DFT results

## α-cristobalite SiO2(101) with 4.9 single silanols per nm², band of the C-C stretch of CH3 bonded to C (the lower in wavenumber of 2 such; 3 modes per cell) at the reacting site after the step O-H* + Hf(OiPr)4 → O-Hf(OiPr)3* + iPrOH, 1.6 nm² cell
rev-vdW-DF2 results
remark: the product may have lower forms
mean length of the bonds involved in the stretch: 1.524 Å